Calculated properties

We ran a mean-field microkinetic model on RPBE//rev-vdW-DF2 (worse than guessing on published processes) on thermal atomic layer deposition of Mo on Mo(111) from MoF6 and B2H6, with MoF6 dosed first (doses: 10 Pa for 2 s then 100 Pa for 10 s, with 5 s purges) (remark: this model missed its lab check; saturation is unsure, as dense layers rebuild the surface; etching, with solid MoB favoured; that may be false, as this functional puts deposition too far uphill) and found that its net Mo deposition per ALD cycle at 100 °C is -3.6 atoms/nm².